First-principles data

We ran DFT-HSE06 on the (11-20) surface plane of Zr2HfSiC4 in P3m1 (8.6 Å thin film) and found that its electron affinity is 2.29 eV.
We ran r²SCAN+D3(BJ) on a sheet of TiCl2 in Fmm2 (3 layers) and found that its electron affinity is 3.41 eV.
When the (11-20) surface plane of RhNaRb2Cl6 in P-3m1 (10.4 Å thin film) is calculated with DFT-PBEsol, the electron affinity is 4.30 eV.
We ran LAK on the (100) surface plane of Pb4CaS5 in Immm (8.3 Å thin film) and found that its electron affinity is 2.64 eV.
We ran TASK on the (001) surface plane of ScSe2 in C2/m (20.9 Å thin film) and found that its electron affinity is 3.99 eV.
We ran DFT-PBEsol on the (10-11) surface plane of SrAs2O6 in P6_3/mcm (7.9 Å thin film) and found that its electron affinity is 4.01 eV.
We ran DFT-HSE06 on the (110) surface plane of Pb2SSe in I4_1/amd (10.6 Å thin film) and found that its electron affinity is 4.16 eV.
When the (100) surface plane of ZnTl2F4 in I4/mmm (6.2 Å thin film) is calculated with DFT-r2SCAN, the electron affinity is 2.81 eV.
When an isolated sheet of YSI in Pmmn (1 ML) is calculated with mTASK, the electron affinity is 2.90 eV.
We ran DFT-PBEsol on the (010) surface of MgCdSSe in Pmc21 (7.2 Å film) and found that its electron affinity is 4.17 eV.
When the (010) surface plane of Rb2HOBr in P2_1/m (8.8 Å thin film) is calculated with DFT-HSE06, the electron affinity is 1.21 eV.
We ran HSE12 on the (100) surface plane of TaSnO3 in C2 (7.7 Å thin film) and found that its electron affinity is 4.88 eV.
We ran DFT-r2SCAN on the (010) surface plane of HgCd2Te3 in Imm2 (20.7 Å thin film) and found that its electron affinity is 4.30 eV.
We ran EV93 on the (100) surface plane of InNa5S4 in P2_1/m (13.4 Å thin film) and found that its electron affinity is 1.76 eV.
We ran HSE12s+SOC on the (100) surface plane of MgCa2AsSb in Cmc2_1 (4.4 Å thin film) and found that its electron affinity is 2.81 eV.
When the (010) surface of Cd2P3I in C2/c (13.9 Å film) is calculated with DFT-PBEsol, the electron affinity is 4.33 eV.